First-principles data

crystal, case, method, remark, O K-edge XANES onset energy at σ = 0.25 Mb [eV], centre of gravity of the oxygen K-edge X-ray absorption spectrum over 528–548 eV [eV], "X-ray absorption peak energy E_p (O K edge, 1st of 3 peaks) [eV]", absorption peak position E_peak at the O K edge (peak 2 of 3) [eV], position of the 3rd of 3 oxygen K-edge X-ray absorption peaks [eV]
amorphous oxide of In and Ga in the atomic ratio 2:1, "O atom (neighbours Ga at 1.91 Å (which has 4 O), In at 2.12 Å (5 O), In at 2.21 Å (5 O), In at 2.31 Å (6 O); 2.32 Å from the defect) at an O vacancy (charge 0; the missing O was bonded to 4 In; nearest metals In at 1.7 Å, In at 1.9 Å, In at 2.3 Å, In at 2.4 Å and Ga at 3.5 Å), 1 eV broadening, energies calibrated against the measured ZnO peak", r2SCAN with half a core hole, such values missed their lab check; a learned potential made the glass; it may ionize in a larger cell, 531.34, 538.76, 534.7, 540.2, 543.9
amorphous 3:2:1 indium-gallium-zinc oxide, "O atom (neighbours In at 2.08 Å (which has 5 O), In at 2.12 Å (6 O), In at 2.15 Å (6 O), In at 2.18 Å (6 O)), undefected host, quenched structure no. 8, broadening width 1 eV, energies corrected to reproduce the experimental peak in ZnO", r2SCAN with a full core hole, such values missed their lab check; a learned potential made the glass, 532.00, 538.69, 533.7, 537.5, 542.2